Ca2BN2F (Pnma), Ni substituting for B, 1 in 8 by TM (remark: doubtful: it includes the strain energy of another functional's geometry) → substitution energy 5.02 eV
PtU (R-3m), (11-20) face, 5.7 Å film by DFT-PBEsol → magnetic moment per atom 0.77 μB/atom
WRuNi2 (I-4m2), (100) surface, 3.7 Å film by DFT-PBEsol → electronic DOS in a window of about ±0.2 eV centered on the Fermi energy 1.342 states/eV per atom
SrAl, (10-10) film, about 12 Å thick by hybrid DFT (HSE06) → calculated E_gap 0.00 eV
NaH2I (P21/m), Te substituting for I, 1 in 8 by optB88-vdW → net spin magnetic moment per cell 1 μB, largest atomic spin magnetic moment 0.769 μB
Fr4Li3NaTe4 (I-42m) by DFT (r2SCAN) → harmonic average of the effective mass of holes over crystal directions 0.845 m0, enthalpy of mixing ΔH_mix from the P4/nmm end members FrNaTe and FrLiTe 7.326 meV/atom
Ge5S2SeTe2 (Cm), (010) face, 7.9 Å film by WC (remark: doubtful: it includes the strain energy of another functional's geometry) → surface energy γ 0.27 J m⁻²
Y6BiSe5 (C2/m) by DFT (r2SCAN) → electronic DOS in a window of about ±0.4 eV centered on the Fermi energy 0.448 states/eV per atom
Sr3LaRuZnO8 (Amm2) by HLE16 → magnetic moment per atom 0.21 μB/atom
Cd3Zn3S2Te2Se2 (Pm) by PET-OMAD-S (machine-learned potential) → ΔH_f -0.54 eV atom⁻¹
UBi2O6 (P-3m1), (11-20) surface, 3.9 Å film by r2SCAN+D4 → electron affinity (EA) 3.90 eV
Au3Cu2, (001) film, about 13 Å thick ({111} on the underlying tetragonal axes) by DFT (r2SCAN) → work function Φ 4.83 eV
epsilon-Al8Fe5 by SCAN+rVV10 (remark: doubtful: it includes the strain energy of another functional's geometry) → ΔH_f -0.29 eV atom⁻¹
BiGaGe2 (I-42d), (110) face, 8.5 Å film by DFT (r2SCAN) → average nearest-neighbor distance ⟨d_NN⟩ 2.536 Å, height difference between the highest and lowest nuclei in the film 7.290 Å, shortest interatomic contact 2.432 Å
ZrCoSi (Pnma), (100) surface, 16.0 Å film by DFT (r2SCAN) → work function Φ 4.78 eV
MnSe4SiTl2 (I-42m) by HISS (remark: not the ground state) → calculated largest gap near E_F 1.192 eV, calculated energy of the lowest unoccupied state relative to the highest occupied state 1.192 eV, largest atomic spin magnetic moment 4.593 μB